SrAg₂F₄ (No. 140) by r2SCAN+rVV10 => density 5.65 g/cm³, energy of cohesion 4.11 eV/atom
Al₂RuO₅ (No. 63) by r²SCAN => density 4.63 g/cm³, E_hull (compound itself excluded from the hull) 165 meV per atom, energy of cohesion 5.81 eV/atom
ScSiO₃ (No. 14) by r²SCAN => density 3.25 g/cm³, E_hull (compound itself excluded from the hull) 114 meV per atom, energy of cohesion 6.65 eV/atom
Mn7Ge (Imm2) by r²SCAN => density 6.77 g/cm³, E_hull (compound itself excluded from the hull) 59 meV per atom, energy of cohesion 3.33 eV/atom, DOS at E_F 0.69 per eV per atom
TiSnSi (No. 6) by r²SCAN => density 4.87 g/cm³, E_hull (compound itself excluded from the hull) 78 meV per atom, energy of cohesion 4.66 eV/atom, DOS at E_F 0.23 per eV per atom
RbAgSnBi₂ (No. 156) by r²SCAN => density 6.43 g/cm³, E_hull (compound itself excluded from the hull) 132 meV per atom, energy of cohesion 2.37 eV/atom, DOS at E_F 0.45 per eV per atom
Cr₄HfTe₅ (No. 187) by r²SCAN => density 7.15 g/cm³, E_hull (compound itself excluded from the hull) 107 meV per atom, energy of cohesion 3.60 eV/atom, DOS at E_F 0.29 per eV per atom
Nb₃NiSi₂ (No. 62) by r²SCAN => density 7.30 g/cm³, E_hull (compound itself excluded from the hull) 3 meV per atom, energy of cohesion 6.26 eV/atom, DOS at E_F 0.39 per eV per atom
silver nitrate (AgNO₃) (No. 63), spin-restricted by r2SCAN+U+rVV10 => density 4.69 g/cm³; vs observed: AgNO3 (Pbca): density 4.35 g/cm³ (298 K)
TiTaBi₂ (No. 129) by r2SCAN+rVV10 => density 10.99 g/cm³, E_hull (compound itself excluded from the hull) 144 meV per atom, energy of cohesion 4.60 eV/atom, DOS at E_F 0.58 per eV per atom
IrAg (P4/nmm) by r²SCAN => density 16.00 g/cm³, E_hull (compound itself excluded from the hull) 37 meV per atom, energy of cohesion 4.96 eV/atom, DOS at E_F 0.58 per eV per atom
Ti₂GaB₂ (No. 187) by r²SCAN => density 5.25 g/cm³, E_hull (compound itself excluded from the hull) 17 meV per atom, energy of cohesion 5.78 eV/atom, DOS at E_F 0.30 per eV per atom
CuGaGeP3 (P4/nmm) by r2SCAN+rVV10 => density 5.11 g/cm³, E_hull (compound itself excluded from the hull) 319 meV per atom, energy of cohesion 3.60 eV/atom, DOS at E_F 0.19 per eV per atom
chromium arsenide (CrAs) (No. 194) by r²SCAN => density 6.31 g/cm³, E_hull (compound itself excluded from the hull) -106 meV per atom, energy of cohesion 3.58 eV/atom, DOS at E_F 0.32 per eV per atom; vs observed: CrAs (B31 (MnP type), Pnma): density 6.81 g/cm³
Zn₂VN₃ (No. 36) by r²SCAN => density 5.40 g/cm³, E_hull (compound itself excluded from the hull) -125 meV per atom, energy of cohesion 4.26 eV/atom
YMoSbO₇ (No. 2) by r2SCAN+rVV10 => density 5.80 g/cm³, E_hull (compound itself excluded from the hull) -9 meV per atom, energy of cohesion 5.77 eV/atom